Computed values

formula	symmetry	case	method	remark	result
Mo3Se2S2	C2/m	at the lattice parameters of Bi3Se2S2	DFT (r2SCAN)	-	N(E) within ~0.2 eV of EF 0.286 states/eV per atom; spin polarization ratio near the Fermi energy 100 %; max. atomic spin moment ms 3.506 μ_B
Fe3Ni	Immm	at 8 GPa	SOGGA	-	N(E) within ~0.2 eV of EF 1.182 states/eV per atom; Fermi-surface average of vF 2.457 10⁵ m/s; spin polarization ratio near the Fermi energy -31.20 %; max. atomic spin moment ms 2.463 μ_B
Pt6GaGe	I-42m	-1.6% biaxial strain in the (001) plane	DFT (PBEsol)	-	N(E) within ~0.2 eV of EF 0.573 states/eV per atom; ΔE vs. the undeformed cell 6.154 meV per atom; mean in-plane normal stress in the tension-positive convention -3.999 GPa
AlCuAgPt	Pmmm	sheared by +1.5% between the [010] and [100] axes	MGGAC	-	N(E) within ~0.2 eV of EF 0.350 states/eV per atom; Fermi-surface average of vF 7.575 10⁵ m/s
NbV5	P-3m1	+2% uniaxial strain along [0001]	HLE17	-	N(E) within ~0.2 eV of EF 1.974 states/eV per atom
Sc4GeTe3	Pm-3m	-	DFT (PBEsol)	doubtful	N(E) within ~0.2 eV of EF 0.443 states/eV per atom
Cu2NiTaTi	P4/nmm	-3.6% biaxial strain in (110), no Poisson relaxation	r2SCAN+rVV10	-	N(E) within ~0.2 eV of EF 0.454 states/eV per atom
La5SbBi4	I4/m	uniaxially strained by +2% along [001]	hybrid DFT (HSE06)	-	N(E) within ~0.2 eV of EF 0.072 states/eV per atom
SnTaBa2O6	P4/mmm	-	MS-PBEl	-	N(E) within ~0.2 eV of EF 0.090 states/eV per atom
Mn2C	I4/mcm	at the lattice parameters of Mn2B	DFT (LDA)	-	N(E) within ~0.2 eV of EF 1.271 states/eV per atom; spin polarization ratio near the Fermi energy 23.59 %; max. atomic spin moment ms 0.429 μ_B
CuTi3	Pm-3m	under biaxial strain of +0.5% in the (110) plane	DFT (LDA)	-	N(E) within ~0.2 eV of EF 1.652 states/eV per atom; Fermi-surface average of vF 1.703 10⁵ m/s; ΔE vs. the undeformed cell 0.096 meV per atom; mean in-plane normal stress in the tension-positive convention 0.343 GPa
NiLaSb	P63/mmc	under biaxial strain of +3.6% in the (10-10) plane	OFR2	-	N(E) within ~0.2 eV of EF 0.555 states/eV per atom
Pt2Ta	Fd-3m	-	PBEsol+SOC	-	N(E) within ~0.2 eV of EF 1.053 states/eV per atom
Ti3AgNiRh	Amm2	at the lattice parameters of RhNiAgAl3	DFT (r2SCAN)	-	N(E) within ~0.2 eV of EF 1.142 states/eV per atom
GaPd2Sc	Cmcm	-	DFT (PBEsol)	-	N(E) within ~0.2 eV of EF 0.478 states/eV per atom; modulus of rigidity (Hill average) 44.79 GPa; Hill-averaged Young's modulus 121.2 GPa; VRH Poisson's ratio 0.353; speed of sound (longitudinal, polycrystalline) 4.838 km s⁻¹; shear sound speed (polycrystalline) 2.305 km s⁻¹
Al3Cu2Ir	P-3m1	-	vdW-DF-C09	-	N(E) within ~0.2 eV of EF 0.264 states/eV per atom